First-principles data

| Formula | Symmetry | Case | Method | Remark | Result |
|---|---|---|---|---|---|
| the reaction CH3CH2CH* → CH3CH2C* + H* on Ni(111) | - | - | RPBE//rev-vdW-DF2 | the saddle is mainly another motion than the bond's breaking | activation barrier from the adsorbed reactant 0.16 eV |
| diffusion of the Si vacancy in bulk B20 CoSi | - | - | rev-vdW-DF2 | the same calculation in r2SCAN missed its lab check; not relaxed in its magnetic state | migration barrier 0.88 eV |
| α-cristobalite SiO₂(101) surface with 4.9 single silanol groups per nm² | - | C atom (in a molecule with no bond to the surface; bonded to H, O and C) of intact adsorbed MeCHO, coverage 0.61 per nm² | r2SCAN ΔSCF on r2SCAN+rVV10 geometries | not checked against measurements; at best metastable, as a reacted form is lower; less sure, as electrons probably drifted into a level that the hole pulls down | core-level C 1s binding-energy shift (relative to C bonded to H, O and C in gaseous MeCHO) 0.26 eV; final-state (screening) part of the C 1s shift (relative to C bonded to H, O and C in gaseous MeCHO) -1.08 eV |
| isolated neutral Mg–Ga atom pair | - | lowest electronic state found, spin-unrestricted | scalar-relativistic r2SCAN | - | expectation value of S² (1.1 Å apart) 3.75; expectation value of S² (1.2 Å apart) 3.75; expectation value of S² (1.3 Å apart) 3.75; expectation value of S² (1.4 Å apart) 3.75; expectation value of S² (1.5 Å apart) 3.75; expectation value of S² (1.6 Å apart) 3.75 |
| a-HfO₂ with a surface OH coverage of 6.7 per nm² | - | reaction O-[C4H12NSi]* + Hf(NEtMe)4 → O-Hf(NEtMe)3* + [C4H12NSi]NEtMe (Hf(NEtMe)4 = tetrakis(ethylmethylamido)hafnium) at a full inhibitor layer of bis(dimethylamino)dimethylsilane (bound by SiMe2(NMe2)2 + H* → SiC4H12N* + C2H7N; 1.7 per nm²), 1.19 nm² cell | r2SCAN+rVV10 | not checked against measurements; a higher saddle may lie on the way; from a constrained structure, not a true saddle; one patch of a glass that a learned potential made; other bonds change too; the true top may be higher | transition-state energy (relative to the separated reactants) 0.89 eV; activation barrier (from the adsorbed state) 1.92 eV |
| Cu atom inserted into amorphous Na₂Si₂O₅ | - | charge +2, mean over cells' lowest sites | r²SCAN | a learned potential made the glass | Bader charge of Cu 1.19 e; net spin moment 1 μB |
| surface reaction SiCl₃OC(CH₃)(CHC(CH₃)(O))(ads) → acac(ads) + SiCl₃(ads) on MnP-type RhSi(011) with Si termination (lattice parameters b < a < c) | - | acac: acetylacetonate | RPBE//rev-vdW-DF2 | - | energy of the transition state relative to the gas-phase reactant 1.45 eV |
| unpassivated, adsorbate-free Si(001) surface, 2×1 | - | reaction PH3(g) → PH2* + H* (dissociative adsorption; PH2 goes to the Si atom and H to the Ge atom) at neighbouring atoms of two dimers in one row (bare Si and bare Ge), 2.36 nm² cell | r2SCAN+rVV10 | a state with two lone dangling bonds may have a lower, spin-polarized form | zero-point correction to the reaction energy (from the separated reactants to the product) 0.05 eV |
| Si(111), with one H on each top Si atom | - | band of the symmetric C-H stretch of CH3 bonded to Si (3 modes per cell) at the reacting site after the step Si-H* + SiMe3(NMe2) → Si-SiMe3* + HNMe2, 1.2 nm² cell | GGA-PBEsol | not checked against measurements; the product may have lower forms; rough, from few k-points | infrared intensity (per cell, summed over both in-plane directions) 11 km/mol |
| amorphous carbon-doped silicon oxide (SiCOH) with a methyl/Si molar ratio of unity (represented by Si₂₂C₂₂O₃₃H₆₆) | - | reaction Si-O + HBr → Si-Br + H-O of one molecule with one Si-O bond, at one 1.63 Å bond picked as typical, with the attacked Si bonded to 3 O and 1 C, and the leaving O to 2 Si at an angle of 130° to the bond, with the molecule beside it, before it reacts | r2SCAN+rVV10 | the glass is a bond-switching model | Bader charge of the attacked Si 3.15 e; Bader charge of the leaving O -1.62 e; Bader charge of the molecule's Br -0.26 e; Bader charge of the transferred H 0.24 e |
| free-standing (111) slab of polar orthorhombic (Pca21) ZrO₂ with 5 cation layers | - | polar axis c, with 5 H2O taken up on each face per 46 Å² cell | PBEsol on r2SCAN+rVV10 geometries | not checked against measurements; some molecules are loosely bound and turn easily; sensitive to the arrangement of H | vacuum level at the polarization's positive face minus that at its negative face -1.88 eV |
| bare TiN(100) | - | O atom (bonded to C; 6.2 Å above the adsorbate-free surface's top heavy atom) of intact adsorbed Mo(CO)6, coverage 0.86 per nm² | r2SCAN ΔSCF on r2SCAN+rVV10 geometries | its lab check passed, but had no case like this; a charge-transfer final state, so the main line may lie higher | core-level O 1s binding energy (from the Fermi level, calibrated to one measured line) 533.24 eV |
| a-Al₂O₃ with a surface OH coverage of 7.2 per nm² | - | reaction BuCCH → C6H9* + H* (by C-H scission; BuCCH = 1-hexyne), 1.11 nm² cell | r2SCAN+rVV10 | one patch of a glass that a learned potential made; the slab has a lower form | length of the new H-O bond in the product 0.98 Å; length of the new C-Al bond in the product 1.93 Å |
| rutile TiO2 with 2 Y for Ti and 1 O vacancy in 8 formula units | - | lowest arrangement found, (110) film clamped to the lattice of SnO2, space group Imm2 | GGA-PBEsol | not checked against measurements; for one orientation of the dopants | lowest zone-center optical phonon (23-atom cell, no LO-TO splitting) 56 cm-1; highest zone-center optical phonon (23-atom cell, no LO-TO splitting) 798 cm-1 |
| the reaction CH4* → CH3* + H* on Al/Ni-terminated NiAl(110) precovered with 8.5 CH3 per nm² | - | 0.94 nm² cell | RPBE//rev-vdW-DF2 | not checked against measurements | reaction energy (each species adsorbed separately) 2.31 eV |
| substitutional Si at a site 0.3 Å below the Ru(10-11) surface | - | - | RPBE on rescaled rev-vdW-DF2 geometries | the same calculation in rev-vdW-DF2 missed its lab check on pure metals | substitution energy (Si taken from solid Si, Ru returned to solid Ru) -1.51 eV; segregation energy (from the like site 4.4 Å deep, negative if this site is favored) -1.10 eV |
| tetragonal PbTiO₃ | - | point defect H(O), on the 1b site with 1 Ti neighbours at a mean 1.76 Å | DD-RSH-CAM | this method missed its lab check | transition level above valence band (+1/0) 2.33 eV; transition level below conduction band (+1/0) 1.55 eV |
| product complex of the gas-phase protolysis IrF6 + HN(CH3)2 → Ir(N(CH3)2)F5 + HF | - | quartet | PW6B95-D3(BJ)//ωB97X-D3(BJ) | not checked against measurements; strong spin-orbit coupling is left out | enthalpy at 298 K relative to the separated reactants -191.8 kJ/mol |
| CH₃OH* → CH₂OH* + H* on Ir(211) | - | - | r2SCAN+rVV10//rev-vdW-DF2 | not checked against measurements | reaction energy (each species adsorbed separately) -0.92 eV |
| nitrided SiO₂/4H-SiC (polar faces) | - | O vacancy (charge +2; 0.9 Å into the amorphous SiO2 from the interface at the Si face (0001) of 4H-SiC; nearest its centre are Si at 2.0 Å, Si at 2.3 Å and O at 2.6 Å) in a stack | PBEsol on HSE06 geometries | atoms' shifts narrowly missed their lab check; one small model of the interface | initial-state C 1s binding-energy shift caused by the defect (one atom 2.9 Å from the defect's centre) 1.27 eV; initial-state N 1s binding-energy shift caused by the defect (one atom 3.1 Å from the defect's centre) 1.02 eV; initial-state O 1s binding-energy shift caused by the defect (one atom 3.3 Å from the defect's centre) 0.80 eV; initial-state Si 2p binding-energy shift caused by the defect (one atom 3.3 Å from the defect's centre) 1.25 eV; initial-state Si 2p binding-energy shift caused by the defect (one atom 3.4 Å from the defect's centre) 1.18 eV; initial-state Si 2p binding-energy shift caused by the defect (one atom 3.5 Å from the defect's centre, the 3rd highest in value of 3 sorts there) 0.83 eV |
| a-InZnO (In:Zn = 1:3) | - | O atom (neighbours Zn at 1.95 Å (which has 4 O), Zn at 2.01 Å (4 O), Zn at 2.01 Å (3 O), In at 2.08 Å (5 O); 2.77 Å from the defect) at an O vacancy (charge 0; the missing O was bonded to 1 In and 3 Zn; nearest metals Zn at 1.6 Å, Zn at 1.8 Å, In at 1.9 Å, Zn at 3.1 Å and Zn at 3.2 Å) | LAK ΔSCF on r2SCAN geometries | not checked against measurements; a learned potential made the glass; it may ionize in a larger cell | core-level O 1s binding-energy shift (relative to its element's mean in the defect-free film) 0.00 eV |
| amorphous Ga2O3 | - | O atom (bonded to 4 Ga; 2.77 Å from the defect) at interstitial H (charge -1; as a hydroxyl; nearest metals Ga at 2.5 Å, Ga at 2.5 Å, Ga at 2.6 Å, Ga at 2.7 Å and Ga at 2.7 Å) | r²SCAN | such values missed their lab check; a learned potential made the glass; metals trap two of the electrons, and in HSE06 such forms are almost never as stable as charge +1; includes a lasting rearrangement of the glass | quadrupole coupling C_Q of ¹⁷O -4.26 MHz; field-gradient asymmetry η 0.71 |
| gas-phase reaction cod → cyclo[CCCH2CH2CHCHCH2CH2] + H2 | - | cod: 1,5-cyclooctadiene | r2SCAN-D4//PBE0-D3(BJ) | not checked against measurements | reaction enthalpy at 298 K 204.1 kJ/mol |
| freestanding (100)-oriented tetragonal Hf₀.₅Zr₀.₅O₂ (P42/nmc) thin film with a thickness of 8 cation layers | - | indexed on a 3.6 × 3.6 × 5.2 Å cell, Hf and Zr in alternate planes, at -1.5% biaxial strain, bare | HSE06 on r2SCAN+rVV10 geometries | not checked against measurements; the film left that phase as it relaxed, and what it became depends on the search | excess energy per surface area (mean of both faces, relative to the equally strained crystal) 1.173 J/m²; energy relative to the bulk monoclinic (P21/c) phase without strain 467.8 meV per cation; magnitude of the difference between its faces' vacuum levels 0.00 eV |
| amorphous multicomponent oxide with In, Ga and Zn cations in a mole ratio of 2:1:2 | - | In atom (with a share of the trapped electrons; neighbours O at 2.12, 2.19, 2.39 and 2.42 Å; nearest metal In at 3.10 Å; 1.85 Å from the defect) at an O vacancy (charge 0; the missing O was bonded to 3 In; nearest metals In at 1.8 Å, In at 1.9 Å, In at 2.5 Å, In at 3.2 Å and Zn at 3.5 Å) | r2SCAN ΔSCF | not checked against measurements; a learned potential made the glass | core-level In 3d binding-energy shift (relative to its element's mean in the defect-free film) -0.52 eV |
| Hf₀.₅Zr₀.₅O₂:(Ga,V) in the polar Pca2₁ phase, on 9.38% and 9.38% of cation sites respectively | - | stress-free, one quasi-random Hf13Zr13Ga3V3O64 cell | r2SCAN+rVV10 | - | density 7.644 g/cm³; effective polar phonon frequency 258 cm-1 |
| Ru_6 cluster on the clean GaN(10-10) surface | - | lowest form found, unreacted with the surface | rev-vdW-DF2 | the same calculation in r2SCAN+rVV10 missed its lab check; a larger cell may hold a lower, longer shape; the flat form isn't level | binding energy per atom against isolated adatoms (positive if bound) 1.94 eV; energy to detach one atom as an isolated adatom 2.68 eV; energy per atom relative to the bulk metal 1.91 eV; binding energy per atom against free atoms (positive if bound) 5.25 eV; energy to split into adsorbed clusters of 4 and 2 atoms 2.70 eV; energy to split into adsorbed clusters of 3 and 3 atoms 4.69 eV |
| hexagonal tantalum nitride (TaN) | P-6m2 | cobalt diffusing by the vacancy mechanism, on Ta's site, paired with a vacancy of Ta, rich limits set by the pure elements or spontaneous vacancies, ignoring other compounds | r²SCAN | this method missed its lab check; diffusion in real samples may be far faster | activation energy of diffusion with equilibrium vacancies (Ta-rich) 5.98 eV; activation energy of diffusion with equilibrium vacancies (N-rich) 3.33 eV |
| amorphous form of InGaZnO₄ | - | metal atom (of those within 4 Å) whose 1s level changes most at an O vacancy (charge +2) | HSE06 on r2SCAN geometries | such values missed their lab check, which had only other elements; a learned potential made the glass; some sites include a lasting rearrangement of the glass | size of the quadrupole coupling C_Q of ¹¹⁵In (mean over 21 sites where that is In) 279 MHz; size of the quadrupole coupling C_Q of ¹¹⁵In (lowest of 21 sites where that is In) 146 MHz; size of the quadrupole coupling C_Q of ¹¹⁵In (highest of 21 sites where that is In) 420 MHz; scatter (1σ) of the size of the quadrupole coupling C_Q of ¹¹⁵In (over 21 sites where that is In) 90 MHz; size of the quadrupole coupling C_Q of ¹¹⁵In (mean over the 8 sites where it's bonded to 4 O) 325 MHz; size of the quadrupole coupling C_Q of ¹¹⁵In (mean over the 13 sites where it's bonded to 5 O) 251 MHz |
| diamond-cubic Ge | Fd-3m | point defect Br(Ge) | r2SCAN with HSE06 band edges | a further charge may be stable; this method missed its lab check | lowest stable charge -1 e |
| an O vacancy in amorphous In-Ga-Zn oxide (In:Ga:Zn = 2:1:3) | - | 162-atom sample no. 7, Fermi level at the conduction band minimum, against ½O2 | HSE | a learned potential made the glass; not checked against measurements | lowest formation energy plus long-range migration barrier (charge +2) 3.64 eV |
| CH₂CCHC(CH₂)OH* → CH₂CCHC(CH₂)O* + H* on Mo(111) | - | - | non-spin-polarized r2SCAN+rVV10//rev-vdW-DF2 | the same calculation in rev-vdW-DF2 missed its lab check; these minima needn't be the lowest | forward barrier from the local minimum just before the transition state 0.170 eV; reverse barrier from the local minimum just after the transition state 1.361 eV |